First-principles data

Q: What does GGA-PBE give for K₆NbSbSe₈ (R3) (remark: doubtful: it includes the strain energy of another functional's geometry)?
A: The energy of mixing ΔE_mix (reference states: K₃SbSe₄ and K₃NbSe₄, both in space group R3c) is -3.396 meV atom⁻¹.